{"compound": "bcc tantalum", "system": "(110) surface plane, 18.6 Å thin film", "method": "DFT-PBEsol", "density of states within about 0.2 eV of the Fermi level [states/eV per atom]": 1.300}